Simulation summary

r2SCAN+rVV10 run on YRuO₄(O₂)Cl [P1̄] finished: formation energy from the elements = -1.50 eV per atom
r2SCANh run on baddeleyite-type tantalum oxynitride finished: formation energy from the elements = -2.20 eV per atom
r2SCAN+U run on CuNi₃O₄ [I4/mmm] finished: formation energy from the elements = -1.07 eV per atom
r²SCAN run on GaNbO₂ [P1̄] finished: formation energy from the elements = -2.05 eV per atom